DFT results

According to DFT-LDA, WVO4 (P-6m2) has a magnetic moment of 0.08 μ_B/atom.